Computed values

## Co2 Ga1 Ir1 (F-43m)
MACE-MPA-0 (machine-learned potential) results
G_VRH: 53.10 GPa
isotropic Young's modulus in the Voigt–Reuss–Hill (VRH) scheme: 146.9 GPa
stiffness matrix element C11: 230.4 GPa
stiffness matrix element C12: 198.6 GPa
stiffness matrix element C44: 111.8 GPa
νH: 0.383

## Ag2 Bi1 O4 (I41/a)
SevenNet-0 (machine-learned potential) results
G_VRH: 36.55 GPa
isotropic Young's modulus in the Voigt–Reuss–Hill (VRH) scheme: 97.60 GPa
stiffness matrix element C11: 145.4 GPa
stiffness matrix element C12: 69.89 GPa
stiffness matrix element C13: 67.99 GPa
stiffness matrix element C33: 191.4 GPa

## Ba1 Nb1 O6 Pb1 Ti1 (I4/mmm)
MACE-MPA-0 (machine-learned potential) results
G_VRH: 75.29 GPa
isotropic Young's modulus in the Voigt–Reuss–Hill (VRH) scheme: 195.1 GPa
maximum phonon frequency at Γ (simulation cell): 619.7 cm-1
energy relative to the composition-weighted average of Pb2TiNbO6 and Ba2TiNbO6 in their P4/mmm forms: -3.428 meV per atom
νH: 0.296
vL (polycrystal): 6.046 km/s

## As2 Cd1 Li2 Zn1 (P-4m2)
PET-MAD-S 1.6 (machine-learned potential) results
G_VRH: 38.34 GPa
isotropic Young's modulus in the Voigt–Reuss–Hill (VRH) scheme: 93.27 GPa
stiffness matrix element C11: 109.8 GPa
stiffness matrix element C12: 21.46 GPa
stiffness matrix element C13: 32.97 GPa
stiffness matrix element C33: 99.08 GPa

## Pd1 Sc2 Si2 (P4/mbm)
PET-OMAD-S (machine-learned potential) results
G_VRH: 74.44 GPa
isotropic Young's modulus in the Voigt–Reuss–Hill (VRH) scheme: 183.3 GPa
stiffness matrix element C11: 198.1 GPa
stiffness matrix element C12: 79.40 GPa
stiffness matrix element C13: 73.13 GPa
stiffness matrix element C33: 177.1 GPa

## As1 Ge1 Mg1 P1 (I212121)
PET-OMAD-S (machine-learned potential) results
G_VRH: 26.81 GPa
isotropic Young's modulus in the Voigt–Reuss–Hill (VRH) scheme: 69.95 GPa
maximum phonon frequency at Γ (simulation cell): 359.4 cm-1
νH: 0.305
vL (polycrystal): 5.128 km/s
polycrystalline transverse sound velocity: 2.718 km/s

## Al4 Cr1 Hf1 (Pmma)
MACE-MPA-0 (machine-learned potential) results
G_VRH: 50.93 GPa
isotropic Young's modulus in the Voigt–Reuss–Hill (VRH) scheme: 131.2 GPa
νH: 0.288
vL (polycrystal): 5.469 km/s
polycrystalline transverse sound velocity: 2.986 km/s
ΘD (elastic): 390.2 K

## Cu1 Ni7 Pt1 (Fmm2)
EAM (force field) results
G_VRH: 79.48 GPa
isotropic Young's modulus in the Voigt–Reuss–Hill (VRH) scheme: 209.2 GPa
maximum phonon frequency at Γ (simulation cell): 284.7 cm-1
energy relative to the composition-weighted average of Ni8Cu and Pt8Cu in their I4/mmm forms: -51.58 meV per atom
νH: 0.316
vL (polycrystal): 5.165 km/s

## CdZn3Se4 (I-42m)
r2SCAN results
G_VRH: 25.66 GPa
isotropic Young's modulus in the Voigt–Reuss–Hill (VRH) scheme: 67.64 GPa
stiffness matrix element C11: 83.31 GPa
stiffness matrix element C12: 51.48 GPa
stiffness matrix element C13: 51.46 GPa
stiffness matrix element C33: 82.07 GPa

## O6 Sn1 Sr2 Ti1 (Fm-3m)
r2SCAN results
G_VRH: 106.2 GPa
isotropic Young's modulus in the Voigt–Reuss–Hill (VRH) scheme: 265.4 GPa
νH: 0.249
vL (polycrystal): 7.459 km/s
polycrystalline transverse sound velocity: 4.309 km/s
ΘD (elastic): 610.3 K

## HfTa5Ag2 (P-4m2)
PET-OMAD-S (machine-learned potential) results
G_VRH: 55.77 GPa
isotropic Young's modulus in the Voigt–Reuss–Hill (VRH) scheme: 150.7 GPa
maximum phonon frequency at Γ (simulation cell): 220.5 cm-1
energy relative to the composition-weighted average of Ta3Ag and Hf3Ag in their Pm-3n forms: 12.57 meV per atom
νH: 0.351
vL (polycrystal): 3.993 km/s

## PtPdV6Ge4 (Pm)
PET-OMat-S (machine-learned potential) results
G_VRH: 50.56 GPa
isotropic Young's modulus in the Voigt–Reuss–Hill (VRH) scheme: 137.3 GPa
maximum phonon frequency at Γ (simulation cell): 316.8 cm-1
νH: 0.358
vL (polycrystal): 5.145 km/s
polycrystalline transverse sound velocity: 2.418 km/s